Compound  Symmetry  Method  Magnetic moment [μB/atom]
Cs2Sn(NH2)6  P-3  r2SCAN+rVV10  0.00